First-principles data

Calculations on Pb8S2Se3Te3 (Pmm2) with r²SCAN+rVV10 (remark: doubtful) yield an average electron effective mass of 0.72 m_0.

With LAK, we obtain for C3Si2 (I-4m2) (-1.2% uniaxial strain along [001]) an average electron effective mass of 0.38 m_0.

With r²SCAN, we obtain for MgO6Sn2Zn (R3) (at 6 GPa) an average electron effective mass of 0.28 m_0.

Calculations on monoclinic sodium hydroxide (P21/m) with r²SCAN yield an average electron effective mass of 0.49 m_0.

Calculations on molybdenum dibromide dioxide (Cc) with rev-vdW-DF2 (remark: doubtful) yield an average electron effective mass of 0.99 m_0.

Calculations on defect chalcopyrite zinc thiogallate (-1% biaxial strain in the (001) plane) with AM05 yield an average electron effective mass of 0.23 m_0.

With r²SCAN+D3(BJ), we obtain for Ga4Te3Se (P3m1) (+3% uniaxial strain along [0001], other dimensions held) an average electron effective mass of 0.17 m_0.

Calculations on Al2As3In2Sb (Pm) with GGA-PBEsol yield an average electron effective mass of 0.04 m_0.

Calculations on BiF12Li2P (P-1) with GGA-PBE (remark: doubtful) yield an average electron effective mass of 2.10 m_0.

With GGA-PBEsol, we obtain for Ge2N2O (Cmc21) (-2.4% biaxial strain in the (100) plane) an average electron effective mass of 0.32 m_0.

Calculations on BeZnS2 (R3m) (+3% biaxial strain in the (0001) plane) with r²SCAN yield an average electron effective mass of 0.42 m_0.

Calculations on Mo4Se7Te (Pm) with GFN1-xTB (tight binding) (remark: doubtful: it relaxed to a cell whose proportions differ from the given one's by over 8%) yield an average electron effective mass of 1.01 m_0.

Calculations on Al2HfMgO6 (Imm2) with GGA-PBEsol yield an average electron effective mass of 1.00 m_0.

With GGA-PBEsol, we obtain for weberite-type O7TaY3 (C2221) (-2% uniaxial strain along [010]) an average electron effective mass of 1.14 m_0.

Calculations on SiO2 (I-4) with r²SCAN+D3(BJ) yield an average electron effective mass of 0.57 m_0. In experiments on SiO2 (amorphous), the electron mass is 0.5 m_e (film, tunnelling effective mass, thermally grown thin oxide, Fowler-Nordheim tunnelling).

With LDA+U, we obtain for Nb2Mo2O11 (R-3m) (on the lattice of V2Mo2O11) an average electron effective mass of 0.58 m_0.